[rSCAN] In3GaTe4, two-dimensional crystal, uniaxial Δa/a_0 = -1.5%, with a the shortest lattice vector: calculated band gap = 1.74 eV
[r²SCAN+rVV10] NbRu5NiAl5 (#119): energy of formation = -0.73 eV/atom
[BEEF-vdW] AgSc2CSn (#123), fixed MgSc2CSn cell: calculated band gap = 0.00 eV
[r2SCAN] Au7In2Ga2 (C2/m), -0.5% biaxial strain in the (001) plane: density of states within about 0.4 eV of the Fermi level = 0.272 states/eV per atom
[SevenNet-l3i5+D3(BJ) (machine-learned potential)] AuAlTiSe4 (I-4): volume = 24.2 Å³/atom
[optB88-vdW] TiNbRh6In4 (Cmmm): density of states within about 0.4 eV of the Fermi level = 0.695 states/eV per atom
[PET-MAD-S 1.6 (machine-learned potential)] Hf3Pd2In3 (#189): shear modulus (Hill average) = 57.53 GPa, Young's modulus (Hill average) = 147.8 GPa, elastic constant C11 = 190.1 GPa, elastic constant C12 = 72.06 GPa, elastic constant C13 = 91.70 GPa, elastic constant C33 = 142.3 GPa
[r2SCAN] Pt2Cu3Al5 (#123), +1.2% uniaxial strain parallel to [110]: lattice constant a = 3.103 Å, lattice constant c = 14.16 Å, density = 8.717 g/cm³, mean distance to the nearest neighbour = 2.584 Å, shortest distance from Al to its first shell of neighbours = 2.565 Å, longest distance from Al to its first shell of neighbours = 3.103 Å